Calculated properties

amorphous In-Zn-O with In:Zn = 2:1, In atom (with a share of the trapped electrons; neighbours O at 2.14, 2.16, 2.21 and 2.26 Å; nearest metal In at 3.22 Å; 2.03 Å from the defect) at an O vacancy with one H 4.4 Å away (charge -1; as H on metal; the missing O was bonded to 2 In and 2 Zn; the metals nearest to the vacant site are In at 1.8 Å, In at 2.0 Å, Zn at 2.2 Å, Zn at 3.2 Å and In at 3.5 Å) by r2SCAN ΔSCF (remark: not checked against measurements; a learned potential made the glass; the structure isn't a minimum in HSE06; it may ionize in a larger cell; metals trap two of the electrons, and in HSE06 such forms are almost never as stable as charge +1; without the cell's charged background, about 0.2 eV higher per unit of positive charge) → In 3d binding energy relative to the average for indium in the defect-free film -0.40 eV
amorphous In-Ga-O with In:Ga = 1:2, In atom (with a share of the trapped electrons; neighbours O at 2.10, 2.10 and 2.19 Å; nearest metal Ga at 2.67 Å; 1.67 Å from the defect) at an O vacancy (charge 0; the missing O was bonded to 1 In and 2 Ga; nearest metals In at 1.7 Å, Ga at 1.8 Å, Ga at 2.8 Å, Ga at 3.1 Å and In at 3.3 Å) by HSE06 ΔSCF on r2SCAN geometries (remark: not checked against measurements; a learned potential made the glass; includes a lasting rearrangement of the glass) → In 3d binding energy relative to the average for indium in the defect-free film -0.01 eV
amorphous In-Ga-O with In:Ga = 3:1, In atom (neighbours O at 2.12, 2.15, 2.21, 2.34, 2.48 and 2.61 Å; H at 1.87 Å; nearest metal In at 3.28 Å; 1.87 Å from the defect) at an O vacancy holding two H (charge 0; as two H on metals; the missing O was bonded to 3 In and 1 Ga; nearest metals In at 2.1 Å, Ga at 2.2 Å, In at 2.3 Å, In at 2.4 Å and In at 3.3 Å) by HSE06 ΔSCF on r2SCAN geometries (remark: not checked against measurements; a learned potential made the glass) → In 3d binding energy relative to the average for indium in the defect-free film -0.05 eV
beta-Ga$_{2}$O$_{3}$, Sn$_{Ga}$–In$_{Ga}$ center, charge +1, on the Ga site with 6 O at 1.94 to 2.07 Å, atom: In with 6 O at 2.06 to 2.23 Å, part of the defect by r2SCAN ΔSCF (remark: such values missed their lab check, which had only other elements) → In 3d binding energy minus that of indium substituting for gallium in charge state 0 0.47 eV, initial-state term of ΔE$_{B}$(In 3d) (reference: In on the Ga site, defect charge 0) 0.47 eV, final-state screening term in ΔE$_{B}$(In 3d) relative to In_Ga(q = 0) 0.00 eV
amorphous In-Ga-Zn-O (In:Ga:Zn = 1:4:1), In atom (with a share of the trapped electrons; neighbours O at 2.13, 2.19 and 2.21 Å; nearest metal Ga at 2.80 Å; 4.32 Å from the defect) at interstitial H (charge -1; as a hydroxyl; nearest metals Ga at 2.3 Å, Zn at 2.6 Å, Ga at 2.6 Å, In at 2.8 Å and Zn at 2.9 Å) by r2SCAN ΔSCF (remark: not checked against measurements; a learned potential made the glass; metals trap two of the electrons, and in HSE06 such forms are almost never as stable as charge +1; includes a lasting rearrangement of the glass; without the cell's charged background, about 0.2 eV higher per unit of positive charge) → In 3d binding energy relative to the average for indium in the defect-free film -0.60 eV
amorphous In-Ga-Zn-O (In:Ga:Zn = 2:1:2), In atom (with a share of the trapped electrons; neighbours O at 2.08, 2.15, 2.32, 2.33 and 2.47 Å; nearest metal In at 3.04 Å; 1.84 Å from the defect) at an O vacancy with one H 2.3 Å away (charge -1; as H on metal; the missing O was bonded to 2 In and 1 Zn; the metals nearest to the vacant site are In at 1.6 Å, In at 1.8 Å, Zn at 2.3 Å, Zn at 2.8 Å and Zn at 3.3 Å) by LAK ΔSCF on r2SCAN geometries (remark: not checked against measurements; a learned potential made the glass; metals trap two of the electrons, and in HSE06 such forms are almost never as stable as charge +1; without the cell's charged background, about 0.2 eV higher per unit of positive charge) → In 3d binding energy relative to the average for indium in the defect-free film -0.40 eV
amorphous In-Ga-O with In:Ga = 1:1, nearest metal to an H on metal at an O vacancy holding one H (charge -1; with two electrons trapped on metals) by HSE06 ΔSCF on r2SCAN geometries (remark: not checked against measurements; a learned potential made the glass; without the cell's charged background, about 0.2 eV higher per unit of positive charge; most sites may ionize in a larger cell; some sites aren't minima in HSE06; most sites are probably less stable than at charge +1) → avg. ΔBE(In 3d) (12 In sites, vs. mean In BE of the defect-free film) -0.24 eV, min. ΔBE(In 3d) (12 In sites, vs. mean In BE of the defect-free film) -0.80 eV, In 3d core-level shift (CLS) from the mean In 3d BE of the defect-free film, maximum across the 12 sites that are In 0.00 eV, average In 3d BE shift for the 9 sites with 4 O and 1 H nearest neighbors (vs. the In mean in the defect-free film) -0.21 eV, average In 3d BE shift for the 3 sites with 5 O and 1 H nearest neighbors (vs. the In mean in the defect-free film) -0.32 eV
amorphous In-Ga-Zn oxide (In:Ga:Zn = 10:1:1), In atom (neighbours O at 2.09, 2.12, 2.12, 2.13, 2.25 and 2.46 Å; nearest metal In at 3.10 Å; 2.59 Å from the defect) at interstitial H (charge +1; as a hydroxyl; nearest metals In at 2.5 Å, In at 2.6 Å, In at 2.6 Å, In at 2.8 Å and In at 3.1 Å) by HSE06 ΔSCF on r2SCAN geometries (remark: not checked against measurements; a learned potential made the glass; includes a lasting rearrangement of the glass; without the cell's charged background, about 0.2 eV higher per unit of positive charge) → In 3d binding energy relative to the average for indium in the defect-free film -0.09 eV
amorphous In-Ga oxide (In:Ga = 2:1), In atom (with a share of the trapped electrons; neighbours O at 2.09, 2.15, 2.21 and 2.22 Å; nearest metal Ga at 2.62 Å; 3.38 Å from the defect) at an O vacancy holding one H (charge -1; as H on metal; the missing O was bonded to 2 In and 1 Ga; nearest metals In at 1.9 Å, In at 2.0 Å, Ga at 2.8 Å, In at 3.4 Å and In at 3.4 Å) by r2SCAN ΔSCF (remark: not checked against measurements; a learned potential made the glass; it may ionize in a larger cell; metals trap two of the electrons, and in HSE06 such forms are almost never as stable as charge +1; includes a lasting rearrangement of the glass; without the cell's charged background, about 0.2 eV higher per unit of positive charge) → In 3d binding energy relative to the average for indium in the defect-free film -0.70 eV
amorphous In-Ga-Zn-O (In:Ga:Zn = 3:1:1), In atom (with a share of the trapped electrons; neighbours O at 2.08, 2.26 and 2.45 Å; H at 2.03 Å; nearest metal Ga at 2.71 Å; 1.5 Å from the defect) at an O vacancy with one H 2.7 Å away (charge -1; as H on metal; the missing O was bonded to 2 In and 1 Ga; the metals nearest to the vacant site are In at 1.5 Å, Ga at 1.7 Å, In at 2.9 Å, Zn at 3.2 Å and In at 3.3 Å) by HSE06 ΔSCF on r2SCAN geometries (remark: not checked against measurements; a learned potential made the glass; metals trap two of the electrons, and in HSE06 such forms are almost never as stable as charge +1; includes a lasting rearrangement of the glass; without the cell's charged background, about 0.2 eV higher per unit of positive charge) → In 3d binding energy relative to the average for indium in the defect-free film -0.10 eV
amorphous In-Zn-O with In:Zn = 1:2, In atom (with a share of the trapped electrons; neighbours O at 2.11, 2.16, 2.24 and 2.26 Å; nearest metal In at 2.98 Å; 3.97 Å from the defect) at interstitial H (charge -1; as a hydroxyl; nearest metals Zn at 2.7 Å, In at 2.7 Å, Zn at 2.8 Å, Zn at 3.1 Å and Zn at 3.1 Å) by HSE06 ΔSCF on r2SCAN geometries (remark: not checked against measurements; a learned potential made the glass; it may ionize in a larger cell; metals trap two of the electrons, and in HSE06 such forms are almost never as stable as charge +1; includes a lasting rearrangement of the glass; without the cell's charged background, about 0.2 eV higher per unit of positive charge) → In 3d binding energy relative to the average for indium in the defect-free film -0.48 eV
amorphous In-Zn oxide (In:Zn = 1:3), In atom (neighbours O at 2.09, 2.13, 2.20, 2.21, 2.28 and 2.47 Å; nearest metal Zn at 3.05 Å), defect-free, quenched sample 7 by LAK ΔSCF on r2SCAN geometries (remark: not checked against measurements; a learned potential made the glass) → In 3d binding energy relative to the average for indium in the defect-free film 0.10 eV